Calculated properties

Calculations on the hexagonal CrSb(10-10)/cubic TlBr(100) interface with r2SCAN+rVV10 (remark: this method failed a lab check: work of separation) yield a work of separation per unit area of 0.433 J m-2. With r2SCAN+rVV10, we obtain for the orthorhombic MoP2(021)/cubic TaN(100) interface, coincidence cell 2 a work of separation per unit area of 2.57 J m-2, a smallest cross-interface atomic separation of 2.22 Å and a work function of MoP2 minus that of TaN of 1.70 eV. With r2SCAN+rVV10, we obtain for the orthorhombic Ba2ZnBi2(010)/tetragonal CuAlSe2(101) interface a work of separation per unit area of 0.655 J m-2, a smallest cross-interface atomic separation of 2.86 Å and an interface dipole of -1.77 eV. With r2SCAN+rVV10, we obtain for the hexagonal Nb3Te4(10-10)/rhombohedral PtTe(0001) interface a work of separation per unit area of 0.958 J m-2, a smallest cross-interface atomic separation of 2.75 Å and a work function of Nb3Te4 minus that of PtTe of -1.17 eV. With r2SCAN+rVV10, we obtain for the fcc Al(111)/rhombohedral RbDyS2(10-14) interface (remark: this method failed a lab check: work of separation) a work of separation per unit area of 0.574 J m-2. With r2SCAN+rVV10, we obtain for the hexagonal CdS(10-10)/tetragonal BaS3(100) interface a work of separation per unit area of 0.932 J m-2, a smallest cross-interface atomic separation of 2.57 Å and an interface dipole of 0.345 eV. With r2SCAN+rVV10, we obtain for Fm-3m Co2MnGe(100) on F-43m AlP(100), fit 2 (remark: this method failed a lab check: work of separation) a work of separation per unit area of 3.62 J m-2. With r2SCAN+rVV10, we obtain for the tetragonal VNi3(101)/cubic La2Hf2O7(110) interface (remark: this method failed a lab check: work of separation) a work of separation per unit area of 1.59 J m-2. With r2SCAN+rVV10, we obtain for the bcc Cr(110)/B2 VTc(110) interface, coincidence cell 4 a work of separation per unit area of 5.32 J m-2, a smallest cross-interface atomic separation of 2.57 Å and a work function of Cr minus that of VTc of -0.158 eV. Calculations on the hexagonal Al5C3N(0001)/tetragonal BaTiO3(100) interface with r2SCAN+rVV10 yield a work of separation per unit area of 1.74 J m-2, a smallest cross-interface atomic separation of 1.89 Å and an interface dipole of -0.336 eV. With r2SCAN+rVV10, we obtain for the cubic HfN(100)/hexagonal Nb2GaC(0001) interface a work of separation per unit area of 2.92 J m-2, a smallest cross-interface atomic separation of 2.70 Å and a work function of HfN minus that of Nb2GaC of -2.57 eV. With r2SCAN+rVV10, we obtain for the interface between Rh(001) and WO3(001) (remark: this method failed a lab check: a work of adhesion's change between two substrates) an interface separation energy of 0.970 J m-2, a work of adhesion (limited to the metal's work of cohesion) of 0.974 J m-2 and a wetting angle of 133 degrees. Calculations on the hcp Lu(10-10)/α-MoGe2(100) interface, coincidence cell 4 with r2SCAN+rVV10 yield a work of separation per unit area of 3.54 J m-2, a smallest cross-interface atomic separation of 2.74 Å and a work function of Lu minus that of MoGe2 of -1.24 eV. With r2SCAN+rVV10, we obtain for the orthorhombic YFeO3(110)/TiO2(101) [P42/mnm] interface a work of separation per unit area of 1.81 J m-2, a smallest cross-interface atomic separation of 1.90 Å and an interface dipole of -1.17 eV. With r2SCAN+rVV10, we obtain for the orthorhombic BaB2Se6(001)/orthorhombic MoO3(100) interface a work of separation per unit area of 0.183 J m-2, a smallest cross-interface atomic separation of 2.90 Å and an interface dipole of -0.814 eV. With r2SCAN+rVV10, we obtain for the rhombohedral Bi4Se3(0001)/monoclinic Mg3P2O8(011) interface (remark: this method failed a lab check: work of separation) a work of separation per unit area of 0.214 J m-2.